Calculations on a (100) slab of orthorhombic ordered Hg₀.₅Zn₀.₅S [No. 31] (9.8 Å film) with MS1 (remark: doubtful: it includes the strain energy of another functional's geometry) yield a surface energy γ of 0.25 J/m^2.
With HSE06, we obtain for the (11-20) surface of YScSe2 [R3m] (7.6 Å film) (remark: doubtful: it includes the strain energy of another functional's geometry) a surface energy γ of 0.99 J/m^2.
Calculations on the (101) surface of ScNi2Cu4 [I4/mmm] (3.7 Å film) with PBEsol yield a surface energy γ of 2.04 J/m^2.
Calculations on a (100) slab of tetragonal Hf-Ti-Al compound HfTi₂Al₂ [No. 127] (14.7 Å film) with optB88-vdW (remark: doubtful: it includes the strain energy of another functional's geometry) yield a surface energy γ of 2.06 J/m^2.
With PBEsol, we obtain for a (112̄0) slab of trigonal zirconium niobium gallium carbide (Zr₃NbGa₂C₂) [No. 156] (4.9 Å film) a surface energy γ of 2.27 J/m^2.
With BEEF-vdW, we obtain for the (110) surface of TiNb2Mo3 [P4/mmm] (6.7 Å film) (remark: doubtful: it includes the strain energy of another functional's geometry) a surface energy γ of 2.54 J/m^2.
With PET-MAD-S 1.6+D3(BJ) (machine-learned potential), we obtain for a (010) slab of orthorhombic rubidium lithium arsenide (Rb₂LiAs) [No. 63] (8.2 Å film) a surface energy γ of 0.46 J/m^2.
Calculations on the (110) surface of V2Mn3Al [P4/mmm] (8.1 Å film) with r2SCAN (remark: doubtful) yield a surface energy γ of 2.01 J/m^2.
Calculations on the (110) surface of FeSi2 [Fm-3m] (9.4 Å film) with r2SCAN+rVV10 (remark: doubtful: it includes the strain energy of another functional's geometry) yield a surface energy γ of 1.91 J/m^2.
With HSE06, we obtain for a (100) slab of tetragonal barium palladium indium germanide (BaPd₂InGe) [No. 129] (9.0 Å film) (remark: doubtful: it includes the strain energy of another functional's geometry) a surface energy γ of 0.74 J/m^2.
Calculations on a (112̄0) slab of bcc vanadium (10.7 Å film) with TM (remark: doubtful: it includes the strain energy of another functional's geometry) yield a surface energy γ of 2.92 J/m^2. In experiments on V (bcc, Im-3m), the mean surface energy is 2.5 J/m².
Calculations on the (110) surface of Ti2RuRh [Fm-3m] (10.8 Å film) with HSE06 (remark: doubtful: it includes the strain energy of another functional's geometry) yield a surface energy γ of 2.00 J/m^2.
With r2SCAN, we obtain for a (112̄0) slab of NiAs-type niobium monosulfide [No. 194] (4.9 Å film) a surface energy γ of 1.13 J/m^2.
Calculations on a (0001) slab of rhombohedral scandium sulfide (Sc₃S₂) [No. 167] (5.8 Å film) with mBEEF (remark: doubtful: it includes the strain energy of another functional's geometry) yield a surface energy γ of 1.07 J/m^2.
With rigid-ion Morse (force field), we obtain for a (101̄1) slab of ilmenite-type zinc metagermanate (8.2 Å film) a surface energy γ of 1.88 J/m^2.
Calculations on a (111) slab of cubic scandium indium nitride (Sc₆In₂N) [No. 225] (5.1 Å film) with r2SCAN yield a surface energy γ of 1.31 J/m^2.
With LDA, we obtain for a (101̄0) slab of hexagonal Mn-Al compound MnAl₅ [No. 189] (8.1 Å film) (remark: doubtful: it includes the strain energy of another functional's geometry) a surface energy γ of 1.46 J/m^2.
With MACE-MPA-0 (machine-learned potential), we obtain for a (010) slab of orthorhombic zirconium molybdenum ruthenium silicide (Zr₃MoRu₂Si₃) [No. 38] (11.8 Å film) a surface energy γ of 2.32 J/m^2.
Calculations on a (100) slab of tetragonal ordered GaP₀.₂As₀.₈ [No. 119] (7.9 Å film) with PBEsol yield a surface energy γ of 0.71 J/m^2.
Calculations on a (001) slab of tetragonal Zr-Au compound Zr₈Au [No. 139] (8.4 Å film) with mBEEF (remark: doubtful: it includes the strain energy of another functional's geometry) yield a surface energy γ of 1.41 J/m^2.
Calculations on the (100) surface of TaFePt2 [I4/mmm] (7.7 Å film) with EAM (force field) yield a surface energy γ of 2.37 J/m^2.
With r2SCAN+D4+SOC, we obtain for the (100) surface of MgZn4Se5 [I-4] (4.5 Å film) (remark: doubtful: it includes the strain energy of another functional's geometry) a surface energy γ of 0.69 J/m^2.
Calculations on a (100) slab of monoclinic CSi₇ [No. 12] (3.7 Å film) with MS-B86bl (remark: doubtful: it includes the strain energy of another functional's geometry) yield a surface energy γ of 0.42 J/m^2.
With r2SCAN+D3(BJ)-ATM, we obtain for the (010) surface of YbPtGe [Pnma] (4.4 Å film) a surface energy γ of 1.44 J/m^2.
Calculations on the (010) surface of CuCd2InSe4 [Cm] (6.3 Å film) with PET-OMAD-S (machine-learned potential) yield a surface energy γ of 0.35 J/m^2.
With MACE-MPA-0 (machine-learned potential), we obtain for a (110) slab of tetragonal cadmium tin telluride (CdSn₄Te₅) [No. 79] (13.9 Å film) a surface energy γ of 0.18 J/m^2.
With BLYP, we obtain for the (110) surface of RhZn [Pm-3m] (10.5 Å film) (remark: doubtful: it includes the strain energy of another functional's geometry) a surface energy γ of 1.29 J/m^2.
Calculations on a (110) slab of tetragonal hafnium molybdenum oxide (HfMoO₄) [No. 141] (5.3 Å film) with r2SCAN yield a surface energy γ of 1.89 J/m^2.
With PET-MAD-S 1.6 (machine-learned potential), we obtain for a (010) slab of orthorhombic Ca-La-Ir compound Ca₂LaIr [No. 62] (9.6 Å film) a surface energy γ of 0.59 J/m^2.
With PBEsol, we obtain for a (100) slab of orthorhombic iridium aluminum oxide (IrAlO₄) [No. 65] (12.4 Å film) a surface energy γ of 2.44 J/m^2.
With PBEsol, we obtain for a (110) slab of tetragonal Ru-Pt-Ni-Al compound Ru₂PtNiAl₄ [No. 99] (6.4 Å film) a surface energy γ of 2.01 J/m^2.
With PBEsol, we obtain for a (110) slab of cubic Sc-Ir-Co-Sn compound ScIrCoSn [No. 216] (6.7 Å film) a surface energy γ of 1.60 J/m^2.